At the r2SCAN level, the (110) surface plane of lead telluride (Fm-3m, No. 225) (16.2 Å thick slab, stepped cut, 6.54 × 9.24 Å surface cell, topmost Te atom) shows a Bader charge of -0.74 e and a nearest Te–Pb separation of 3.07 Å.